Computed values

[transition-state theory on optB88-vdW//r2SCAN+rVV10 (no better than guessing on published processes)] bare TiN(100) versus amorphous SiO2 with 4.1 OH per nm², initial uptake of tricarbonyl(trimethylenemethane)ruthenium after the inhibitor butyltrihydroxysilane (100 Pa; a full layer wherever it stays), precursor at 10 Pa (remark: r2SCAN+rVV10 missed its lab check on sticking probabilities; first steps on ideal surfaces, not a film's selectivity; one patch of a glass that a learned potential made; the limits are for a further step that takes 1 s or no time; the reference surface relaxed to a lower form; the slab has a lower form; this approach missed its lab check on selectivity; uptake on SiO2 may be too high; uptake on TiN(100) may be too low): lower bound on log₁₀(r_TiN(100)/r_SiO₂) at 250 °C = -77.5, lower bound on log₁₀(r_TiN(100)/r_SiO₂) at 350 °C = -65.1, upper bound on log10(r_TiN(100)/r_SiO₂) at 250 °C = -69.1, upper bound on log10(r_TiN(100)/r_SiO₂) at 350 °C = -58.1